Simulation summary

Within DFT-r2SCAN, Br diffusing interstitially in β-Si3N4 (q=+1) is found to have a migration barrier (along [0 0 1]) of 0.29 eV.
Within RPA+ on r2SCAN's orbitals, the S–vacancy pair moving on the O sublattice in monoclinic ZrO2 (q=+2) (remark: this method missed its lab check) is found to have a migration barrier (within the (1 0 0) plane) of 2.40 eV.
Within DFT-HSE06, F migration by the interstitial mechanism in TiO2 (anatase, charge -1) (remark: this method missed its lab check) is found to have a migration barrier (in all three dimensions) of 0.18 eV.
The Se–vacancy pair moving on the Si sublattice in 3C-SiC (q=+1, unpaired electrons: 1) was studied in DFT-r2SCAN, where its migration barrier (in all three dimensions) equals 6.14 eV and its top of the highest hop in which the guest moves equals 5.54 eV.
Within RPA+ on r2SCAN's orbitals, Mg migration by the interstitial mechanism in HfO2 (monoclinic, charge +2) (remark: this method missed its lab check) is found to have a migration barrier (within the (-1 0 2) plane) of 2.91 eV.
Cu vacancy migration in Cu2(PO4)F (No. 15) (ion charge: 2, path: the easiest) was studied in r2SCAN on a learned potential's paths, where its migration barrier equals 0.95 eV.
F vacancy migration in Rb2NiF6 (No. 225) (ion charge: -1, path: the easiest) was studied in r2SCAN+U on a learned potential's paths, where its migration barrier equals 1.60 eV.
Within HSE06 on a learned potential's paths, Si migration by the vacancy mechanism in hexagonal WSi2 (P6222) (path: the easiest) is found to have a migration barrier of 0.48 eV.
As diffusing interstitially in α-quartz SiO2 (q=+1) was studied in CCSD(T) embedded in RPA+ (remark: This record's closed shell isn't the defect's lowest state; In HSE06 the form with 2 unpaired electrons is 0.06 eV lower, and its own barrier is 0.20 eV; The lowest form's or the saddle's largest moves, in the smaller cell and then in HSE06, add up to over 0.8 Å, so HSE06's value is less sure; r2SCAN's value in the smaller cell, where this and the later corrections are taken, differs from the larger cell's by 0.29 eV; In earlier runs, with structures that HSE06 relaxed itself, its barrier was 0.55 eV, so r2SCAN's may not suit this or the later methods; this method missed its lab check), where its migration barrier (along [0 0 1]) equals 0.37 eV.
Pt diffusing interstitially in InP (q=0) was studied in DFT-r2SCAN, where its migration barrier (in all three dimensions) equals 0.88 eV.
Au migration by the interstitial mechanism in In2O3 (bixbyite, charge +3) was studied in RPA+ on r2SCAN's orbitals (remark: this method missed its lab check), where its migration barrier (in all three dimensions) equals 1.53 eV.
Within DFT-r2SCAN, Cu diffusing interstitially in corundum Al2O3 (q=+2, unpaired electrons: 1) is found to have a migration barrier (in all three dimensions) of 2.09 eV.
Within DFT-HSE06, Be migration by the interstitial mechanism in AlN (wurtzite, charge +2) (remark: The lowest form's or the saddle's largest moves, in the smaller cell and then in HSE06, add up to over 0.8 Å, so HSE06's value is less sure; this method missed its lab check) is found to have a migration barrier (within the (0 0 1) plane) of 0.92 eV.
Within RPA+ on HSE06's orbitals, Ag diffusing interstitially in ZnTe (q=+1) (remark: this method missed its lab check) is found to have a migration barrier (in all three dimensions) of 0.23 eV.
B migration by the interstitial mechanism in CaF2 (fluorite-type, charge -1, unpaired electrons: 2) was studied in CCSD(T) embedded in RPA+ (remark: this method missed its lab check), where its migration barrier (in all three dimensions) equals 0.97 eV.
Within DFT-HSE06, B diffusing interstitially in ordered zinc-blende SiGe (q=-1) is found to have a migration barrier (in all three dimensions) of 0.80 eV.